Formula	Space group	System	Theory	Remark	Result	lab value
entrance-channel complex of the gas-phase MoO2Br2 + HCOOH → MoO(HCOO)(OH)Br2 addition	-	spin-zero state	PBE0-D3(BJ)//ωB97X-D3(BJ)	not checked against measurements	H(298 K) − ΣH(free reactants, 298 K) -43.8 kJ mol⁻¹	-
antipolar orthorhombic (Pbca) HfO2 with La on 12.5% of the cation sites and compensating vacancies on 3.12% of the O sites, with the dopants filling adjacent cation planes in turn, normal to the polar phase's a axis	-	fully relaxed Hf28La4O62 supercell	r²SCAN+rVV10	-	cell volume normalised by the number of cation sites 34.35 Å³	-
an As dangling bond (backed by one As, one Ga and one In) near the interface of Al2O3 on As-terminated In0.5Ga0.5As(001)	-	1.4 Å into the In0.5Ga0.5As from interface 2, the lower As-terminated (001) face of In0.5Ga0.5As against Al2O3, total charge 0, reaction: among the atoms of As-H + HF, a step that breaks As-H, As-H and Al-F and forms As-F and H-H	HSE06	one path at one site in one model; a more direct path may be much lower; an end point may not be fully relaxed; more than one step, with one saddle converged; not checked against measurements	forward reaction barrier 2.27 eV	-
OH-terminated α-cristobalite SiO2(101) with 4.9 single Si-OH groups per nm²	-	band of the O-H stretch of weakly hydrogen-bonded OH bonded to Si (the 2nd highest in wavenumber of 3 such; 2 modes per cell) at the reacting site after the step O-H* + HfCp2Cl2 → O-Hf(C5H5)2Cl* + HCl, supercell cross-section 1.6 nm²	r²SCAN+rVV10	such values missed their lab check in r2SCAN+rVV10; the product may have lower forms; rough for a hydrogen-bonded group	anharmonicity-corrected wavenumber (Morse model) 3536 cm-1	-
clean GaN(10-10)	-	surface Ga atom (bonded to 3 N, and to N of the adsorbate; 0.1 Å below the adsorbate-free surface's top heavy atom; one of 2 alike) beside reacted SiH(NMe2)3 (split into C4H13N2Si (on Ga and N) and C2H6N (on Ga)), adsorbed at a surface density of 1.01 × 10¹⁴ per cm²	r²SCAN+rVV10	other products may be lower	min. Ga-N bond distance 1.85 angstrom; longest Ga-N bond distance 1.95 angstrom; Ga–N bond length to the adsorbate 2.06 angstrom	-
β-Si3N4(0001) with 6.0 NH2 and 6.0 NH per nm²	-	etch step (*N)2(*NH)Si(CH3) + HF(g) + H2O(g) → (*N)2SiF(CH3)···*NH2 + H2O(g) (HF adding across the Si-N back bond (to *NH), with H2O as the proton's relay), 1.50 nm² cell	transition-state theory on rev-vdW-DF2//r²SCAN+rVV10	r2SCAN+rVV10 missed its lab check on barriers; a proton is already shared or passed in the adsorbed state; the products lie above the transition state	log10 of the rate constant in s⁻¹ for reaction from the adsorbed state at 25 °C -11.6; log10 of the rate constant in s⁻¹ for reaction from the adsorbed state at 250 °C -1.6; log10 of the rate constant in s⁻¹ for reaction from the adsorbed state at 600 °C 3.7	-
MoN	Pnma	Ta migration by the vacancy mechanism, on Mo's site, paired with a vacancy of Mo, axes b < c < a	optB86b-vdW on r²SCAN geometries	not checked against measurements; the perfect host can distort, which makes this less sure	solute–vacancy binding energy (positive = attractive) 0.26 eV	-
CH2CCH + O → CHCCH + OH reaction with all species adsorbed on Ir(100)	-	-	rev-vdW-DF2	this method missed its lab check	activation barrier with respect to the separately adsorbed reactants 0.95 eV	-
a free-standing (210) film of 8 cation layers cut from antipolar orthorhombic (Pbca) HfO2	-	indexed on a 10.0 × 5.2 × 5.0 Å cell, with 6 H2O taken up on each face per 73 Å² cell	r²SCAN+rVV10	not checked against measurements	excess energy over the bulk monoclinic (P21/c) polymorph and free H2O molecules at 0 K -57.5 meV per cation; parent bulk phase energy with the monoclinic (P21/c) bulk set to zero 24.0 meV per cation	-
Fe substituting for In near the a-HfO2/a-In2O3 interface	-	3.0 Å deep in a-In2O3, measured from interface 1	HSE06	one site in one model; a metastable level; the glass itself may hold the carrier; includes a wider rearrangement of the stack; involves a charge at which the stack's own anions bond to each other	(+2/+1) charge transition level above the VBM of amorphous In2O3 1.85 eV	-
a-InZnO (In:Zn = 1:2)	-	Zn atom (bonded to 4 O at 1.96 to 2.01 Å) (the higher in coupling of 2 such), pristine, quenched model 6	LAK on r²SCAN geometries	such values missed their lab check; a learned potential made the glass	QCC C_Q for Zn-67 33.6 MHz	-
a-GaZnO (Ga:Zn = 2:1)	-	O atom (of a hydroxyl; neighbours Ga at 2.00 Å (which has 4 O), Zn at 2.01 Å (4 O), Ga at 2.19 Å (3 O); H at 1.008 Å; 1.01 Å from the defect) at interstitial H (charge -1; as a hydroxyl; nearest metals Ga at 2.5 Å, Zn at 2.5 Å, Ga at 2.5 Å, Ga at 2.7 Å and Ga at 2.8 Å)	HSE06 on r²SCAN geometries	such values missed their lab check; a learned potential made the glass; metals trap two of the electrons; the sign means little, as η is near 1	¹⁷O quadrupole coupling constant (C_Q) 4.11 MHz; asymmetry ηQ of the quadrupole coupling tensor 0.88	-
the gas-phase dissociative electron attachment e⁻ + Zr(OMe)3(OSiMe3) → Zr(OMe)2(OSiMe3)⁻ + OCH3	-	-	r²SCAN-D4//ωB97X-D3(BJ)	not checked against measurements	thermochemical threshold Eth(0 K) 4.38 eV	-
monoclinic HfO2 (P21/c) alloyed with Sn at 6.25% of the metal sites	-	in-plane cell vectors of the polar phase's (001) plane scaled by 0% biaxial strain, own orientation of lowest energy, one special quasi-random Hf30Sn2O64 cell	PBEsol	not checked against measurements	pseudocubic lattice parameter, shortest axis 5.017 angstrom; middle pseudocubic lattice parameter 5.234 angstrom; longest pseudocubic lattice constant 5.259 angstrom	-
HfZrO4	Pc	Fe on Hf's site, net spin 4 μB at charge +2 and 5 μB at charge +1, in a metastable form at charge +2	r2SCAN	the same atoms are lower as another defect; may be a broken-symmetry spin state; the spin is unsure; a lower electronic state was found; the carrier changes its orbital on the way; the host also self-traps holes; from an extrapolated curve; such barriers missed their lab check, and real ones can be far lower	Marcus barrier for hole capture in charge state +1 0.09 eV	-
free-standing Hf0.5Zr0.5O2 slab (parent phase: polar orthorhombic Pca21, orientation: (001), cation layers: 6)	-	polar c axis, alternate Hf and Zr layers, 1 × 2 in-plane cell, OH⁻/H⁺ passivation (2 of each, OH⁻ on the positive face, H⁺ on the negative face), 2 Sm-for-Hf substitution and 1 O vacancy per 53 Å² cell, dopants in the middle of the film	r²SCAN+rVV10	not checked against measurements; the doped film is only metastable; includes a rearrangement of a face	E_sol, Sm from bixbyite Sm2O3, monoclinic HfO2 given off -0.042 eV per Sm	-
hexagonal La2O3	P-3m1	Ni on La's site, charge 0, spin 3/2, about C3v symmetry, nucleus: O with 1 Ni at 1.86 Å and 3 La at 2.53 to 2.59 Å, 1.86 Å from the atom with the most spin, mean of 3 alike	r²SCAN on HSE06 geometries	-	¹⁷O quadrupolar coupling constant CQ -3.60 MHz; ∫(ρ↑ − ρ↓) dV over the atom's Voronoi cell 0.263 electrons	-
tetragonal TiO2	No. 136	rutile-type lattice, shear plane (010), shear direction [001], with relaxation of all other stresses	r2SCAN	past the first instability in r2SCAN	normal strain εn across the shear plane at γ = 38.5% 6.8 %	-
cubic Pd	No. 225	one fluorine atom captured by a single vacancy, F coordination: 12 Pd, incl. E_f(vacancy), F source: F2 gas	r2SCAN	not checked against measurements; run without spin, though r2SCAN would give the crystal moments	energy of solution ΔE_sol (ZPE not included) -0.14 eV; ZPE-corrected solution energy -0.15 eV	-
W	Im-3m	(523) surface, unreconstructed, vicinal to (211)	PBEsol	not checked against measurements	specific surface energy 3.88 J/m²	W (Im-3m): mean surface energy 2.9 J/m²
cubic Rh	No. 225	(111) cleavage through a layer of substitutional Zr on Rh sites, Zr coverage 4.0 atoms nm⁻² or 1 per 4 primitive 1×1 cells of the plane, no net cell charge, cut through a 2.19 Å interlayer gap, Zr embedded in the bulk before separation	r2SCAN	r2SCAN probably overstates the clean faces' magnetism	QTAIM atomic charge q(Zr) 1.72 e; shortest Zr-Rh interatomic distance 2.687 angstrom; length increase ΔL perpendicular to the sheet 0.16 angstrom	-
BP (space group F-43m) doped with Sn to 1.3×10²¹ cm⁻³ (3.12% substitution of B)	-	periodically repeated neutral dopants, lattice constants fixed at the undoped r2SCAN values, no SOC	TASK on r²SCAN geometries	the same calculation in HSE06 missed its lab check	calculated Δ(EC − EV) of the pristine host with the same density n of jellium-compensated electrons -0.019 eV; optical effective mass of the undoped host with the same number of electrons added in a jellium background 0.386 m0; unscreened ωp of the jellium-compensated pristine host at equal electron concentration 2.19 eV	-
the aqueous cleavage of the Si-C bond of SiH-CH2 at a corner of the cage Si4(CH2)6, whose other corners bear H (a cluster model of SiC) by acid hydrolysis with H3O⁺	-	3 further explicit waters, etchant at 1 mol/L, dissociative path	LC-ωPBE-D3(BJ)/SMD//B3LYP-D4	this method missed its lab check; probably too high, as the hydronium must stay beside the bond	free energy of activation ΔG_act (25 °C, max. rise from reactants or any prior minimum) 179.6 kJ mol⁻¹; log₁₀(k_TST/s⁻¹) per bond (25 °C, [etchant] = 1 M) -18.7	-
C atom in an interstitial position near the boundary between nitrided SiO2 and 4H-SiC polar faces	-	5.6 Å into the amorphous SiO2 from interface 2, the C face, (000-1), of 4H-SiC against nitrided SiO2, bonded to 2 O + 1 Si at charge +2, bonded to 1 O + 2 Si at charge -2	r2SCAN	one site in one model; includes a wider rearrangement of the stack; not converged with the cell's size; the same calculation in HSE06 missed its lab check	effective correlation energy U_eff at charge state +1 -0.39 eV	-